formula, space group, case, theory, bulk modulus [GPa]
IrCo2Ni, I4/mmm, -, PET-OMat-S (machine-learned potential), 123
Rb2GeSb2, Ibam, -, SevenNet-0+D3(BJ) (machine-learned potential), 13
Mg2CdCu4O7, R3m, -, MACE-MPA-0 (machine-learned potential), 116
In8Sb2AsP3, Pm, -, PET-MAD-S 1.6 (machine-learned potential), 54
Rb3SeO4F, I4/mcm, -, SevenNet-0 (machine-learned potential), 24
Hf2VW3, P4/mmm, -, MACE-MPA-0 (machine-learned potential), 193
BaSr2S3, C2/c, -, MACE-MPA-0 (machine-learned potential), 45
Ca2AlTaO6, Fm-3m, -, SevenNet-0+D3(BJ) (machine-learned potential), 184
SnGe3Pb6, I-4m2, -, PET-OMAD-S (machine-learned potential), 36
BSiPN4, R3, -, PET-OMat-S (machine-learned potential), 205
Ru3Ni, P4/mmm, -, PET-OMat-S (machine-learned potential), 261
Ba2Sr2SiGe, P-4m2, -, r2SCAN, 26
RhAgIr6, P4/mmm, -, HSE06, 327
D03 Fe3Si, -, -, MACE-MPA-0 (machine-learned potential), 197
MnAl2, P4/mmm, -, PET-OMat-S (machine-learned potential), 95
Ni2Ag3, I4/mmm, -, EAM (force field), 108
CsNa2P, Pmmn, -, PBEsol, 16
Cu2CdTiSeS3, P1, -, SevenNet-l3i5 (machine-learned potential), 58
FeCo6Ga3, P2_1/m, -, PBEsol, 203
Nb4Zn3, P6/mmm, on the lattice of Nb4Al3, PBEsol, 140
HgZn5STe3Se2, Pm, -, PET-OMat-S (machine-learned potential), 47
SrAg5, F-43m, -, PBEsol, 78
MgPd6Ga, P4/mmm, -, PET-OMAD-S (machine-learned potential), 154
BaAg2, P6/mmm, -, SG4, 37
In3Al5As3Sb5, R3m, lattice parameters set to Ga3Al5As3Sb5 values, PBEsol, 72
Ba3HfMn2O9, P3m1, -, SevenNet-l3i5 (machine-learned potential), 127
Cd3SbCl3, Pm-3m, -, PBEsol, 52
LiVPtZn, F-43m, -, LDA, 169
KAgC2, P4_2/mmc, -, PET-OMAD-S (machine-learned potential), 28
Ba4CoAu, C2/m, -, r2SCAN, 12
Ag2Zn2AlGaTe6, P1, -, PBEsol, 49
Cd2HgS2Te, I-4m2, -, Stillinger-Weber (force field), 55